{"formula": "N2O adsorbed on Mo(110) precovered with 1.1 PhMe per nm²", "case": "1.75 nm² cell", "xc": "rev-vdW-DF2", "remark": "an adsorbed state may be short-lived; it may split as it lands", "smallest bond length between N of the adsorbate and Mo of the surface [Å]": 2.09, "d(N–N) in the adsorbate [Å]": 1.47, "intramolecular N–O bond length of the adsorbed species [Å]": 1.24}